DFT results

At the PET-OMAD-S (machine-learned potential) level, Ca3 Se2 Te1 (P-3m1, No. 164) (at 1 GPa) shows a lowest q = 0 optical phonon frequency ν_opt (minus sign if imaginary) of 86.04 1/cm, an average lattice thermal conductivity at room temperature of 6.960 W/(m K), a lattice contribution to the thermal conductivity normal to the c axis at room temperature of 7.035 W/(m K), a phonon thermal conductivity along the c-axis at room temperature of 6.812 W/(m K) and a κ_l,avg (300 K, no isotope scattering) of 7.263 W/(m K).

At the GGA-PBEsol level, Mo4 Nb2 Ta1 Ti1 (R-3m, No. 166) shows a bulk modulus of 223 GPa.

At the r2SCAN+D4 level, Be2 F5 Rb1 (C2, No. 5) (+4.5% shear, axes [010] and [100]) (remark: without LO-TO splitting) shows a top zone-centre optical mode of 973 1/cm.

According to HSE, Pd1 Pt1 (R-3m, No. 166) has a lowest q = 0 optical phonon frequency ν_opt (minus sign if imaginary) of 46.03 1/cm.

At the GAM level, Cu1 Mo2 Rh1 (Pmmm, No. 47) shows an E_form of 0.1 eV/atom.

According to PET-MAD-S 1.6 (machine-learned potential), CaRh3InGe (P-6m2) has a lowest q = 0 optical phonon frequency ν_opt (minus sign if imaginary) of 29.16 1/cm.

At the MACE-MPA-0 (machine-learned potential) level, Ca2ZrSnN4 (P2/m) (at 2 GPa) shows a lowest q = 0 optical phonon frequency ν_opt (minus sign if imaginary) of 96.14 1/cm.

At the HSE06+D3(BJ) level, Ga3 In3 S3 Se2 Te1 (P31m, No. 157) shows an average volume per atom of 25 Å3/atom.